DFT results

crystal & symmetry & case & theory & electron DP constant [eV] \\
\hline
Ba2SrC4N2 & P21/c & temperature: 900, bands: hse06, carriers: electrons, doping: 19 & strained cells' levels (r2SCAN, without spin-orbit coupling) & 2.2 \\
ordered Sn0.5Ge0.5Te & Cm & temperature: 900, bands: hse06, carriers: electrons, doping: 19 & strained cells' levels (r2SCAN, without spin-orbit coupling) & 3.8 \\